Computed values

* aniline adsorbed on GaN(0001), with H on three in four of the top Ga atoms, coverage 0.95 per nm², intact: r²SCAN+rVV10 (remark: the slab has an unscreened polarization field; a bond of the surface opens) shortest adsorbate–surface N–Ga distance 2.09 Å, largest Δd(C-N) on adsorption 0.055 Å, largest Δd(N-H) on adsorption 0.018 Å, largest change in carbon-carbon bond length on adsorption -0.015 Å
* Si-terminated HfSi(210) (lattice constants b < c < a) with adsorbed HF: detailed balance with unit sticking on RPBE//rev-vdW-DF2 (remark: the same calculation in rev-vdW-DF2 missed its lab check on binding energies) log10 of the desorption rate constant in s⁻¹ at 200 °C 11.3, log10 of the desorption rate constant in s⁻¹ at 300 °C 11.9, log10 of the desorption rate constant in s⁻¹ at 400 °C 12.3
* amorphous SiO2 with a surface OH density of 4.1 nm⁻², band of the bend of OH bonded to Hf and Si (mixed with the Si-O stretch of O bonded to Hf and Si; the higher in wavenumber of 2 such; one mode per cell) at the reacting site after the step (O)2HfCl2* + H2O → (O)2HfCl(OH)* + HCl (earlier: HfCl4 binds at O-H and loses Cl as HCl, then the grafted group loses Cl as HCl to another O-H), 1.5 nm² cell: HSE06-D3(BJ) (remark: not checked against measurements; one small patch, and a learned potential made the glass; the product may have lower forms) IIR per cell (E ⊥ surface) 12 km/mol
* non-crystalline In-Zn oxide of metal composition In:Zn = 1:3, Zn atom (with a share of the trapped electrons; neighbours O at 1.94, 2.08 and 2.11 Å; nearest metal Zn at 2.45 Å; 2.38 Å from the defect) at interstitial H (charge -1; as a hydroxyl; nearest metals Zn at 2.4 Å, Zn at 2.4 Å, Zn at 2.7 Å, Zn at 2.8 Å and Zn at 2.9 Å): r2SCAN meta-GGA (remark: not checked against measurements; a learned potential made the glass; it may ionize in a larger cell; metals trap two of the electrons, and in HSE06 such forms are almost never as stable as charge +1; includes a lasting rearrangement of the glass; without the cell's charged background, about 0.2 eV higher per unit of positive charge; with the core hole its sign may differ) initial-state ΔBE(Zn 1s) vs. the Zn mean in the defect-free film 0.78 eV, Zn 1s binding energy shift without final-state effects, relative to the same atom in the absence of the defect 0.40 eV
* MgO (space group Fm-3m), Hf on Mg's site, charge +1, spin 1/2, about D4h symmetry, nucleus: Hf with 6 O at 2.08 to 2.17 Å, part of the defect and with the most spin: HSE06 hybrid DFT (remark: hardly checked against measurements for such a metal; the orbital term is left out, and may be large; the isotropic part lacks core polarization) ¹⁷⁷Hf isotropic hyperfine parameter a_iso -102 MHz, ¹⁷⁷Hf anisotropic hyperfine parameter b (A∥ = a + 2b) -18.1 MHz
* gaseous BH(tBu)2⁺, doublet, cation of: bis(tert-butyl)borane: ωB97X-D3(BJ) lowest Hirshfeld spin population on one tert-butyl ligand 0.10, highest Hirshfeld spin population on one tert-butyl ligand 0.70
* Ru diffusion along the Cu(111)/Ta-terminated WC-type TaN(0001) coincidence interface, matched at 4:3 surface cells, rotated by 30°, TaN strained by -0.6% and -0.6%: RPBE (remark: the same calculation in r2SCAN missed its lab check; an idealized interface) energy penalty for substitutional occupancy by Ru relative to its most stable state there 0.00 eV
* clean, distorted cubic TaN(100) surface, N atom (bonded to 2 C and Si) of intact adsorbed SiH(NMe2)3, coverage 0.65 per nm²: r²SCAN on r²SCAN+rVV10 geometries (remark: the thin slab distorts; the surface is metastable, as it has a lower form; the hole is probably overscreened in this small cell) final-state Bader charge of N, including the core-hole charge -1.32 e, Bader electron gain ΔN of the adsorbate in response to core ionization (overestimates the transferred charge) 0.57
* gas-phase conversion of ZrCl4 to Zr(CH3CH2O)Cl3 via protonolysis by CH3CH2OH with release of HCl: transition-state theory with Eckart tunneling on PBE0-D3(BJ)//ωB97X-D3(BJ) (remark: the same calculation in ωB97M-V missed its lab check on rates) log₁₀ of the rate coefficient in cm³ molecule⁻¹ s⁻¹ at 100 °C in the high-pressure limit -13.6, log₁₀ of the rate coefficient in cm³ molecule⁻¹ s⁻¹ at 200 °C in the high-pressure limit -13.7, log₁₀ of the rate coefficient in cm³ molecule⁻¹ s⁻¹ at 300 °C in the high-pressure limit -13.8, log₁₀ of the rate coefficient in cm³ molecule⁻¹ s⁻¹ at 400 °C in the high-pressure limit -13.8
* V_O near the nitrided SiO2/polar-face 4H-SiC interface, 0.4 Å into the amorphous SiO2 from interface 1, the Si face, (0001), of 4H-SiC against nitrided SiO2, total charge 0, reaction: Si-Si + HCl → Si-Cl + H-Si: HSE06 + transition-state theory with a kT/h prefactor (remark: one path at one site in one model; may include a change elsewhere in the stack; not checked against measurements) log10 kf (kf in s⁻¹, ZPE-corrected) at 125 °C 3.3, log10 kf (kf in s⁻¹, ZPE-corrected) at 400 °C 7.5, log10(k_rev/s⁻¹) with zero-point energy correction at 125 °C -8.9, log10(k_rev/s⁻¹) with zero-point energy correction at 400 °C 0.2
* InAl3As4 (space group P-43m), Au on In's site, an ordered alloy: r²SCAN with HSE06 band edges (remark: spin-orbit coupling matters here, and is left out; less sure for a partly filled d or f shell; a lower state may be missing) (+1/0) defect level above the top of the valence band 0.37 eV, (+1/0) defect level below the bottom of the conduction band 1.78 eV, (0/-1) defect level above the top of the valence band 0.71 eV, (0/-1) defect level below the bottom of the conduction band 1.44 eV
* non-crystalline In-Ga oxide of metal composition In:Ga = 1:2, O atom (bonded to 2 In and 2 Ga at 1.88 to 2.27 Å), defect-free, quenched sample 4: LAK on r²SCAN geometries (remark: such values missed their lab check; a learned potential made the glass) ¹⁷O C_Q 1.76 MHz